Calculated properties

| Formula | Method | Shortest interfacial Hf–N bond, adsorbate Hf to surface N [angstrom] | Shortest bond from adsorbate Hf to surface Hf [angstrom] | Shortest interfacial C–Hf bond, adsorbate C to surface Hf [angstrom] | d_max(Hf-C) within the adsorbate [angstrom] | Maximum C-C bond length within the adsorbate [angstrom] |
|---|---|---|---|---|---|---|
| Hf(cyclo[CCHCHCHCH])Cp adsorbed on Hf/N-terminated HfN(100) | rev-vdW-DF2 | 2.13 | 3.04 | 2.35 | 2.54 | 1.46 |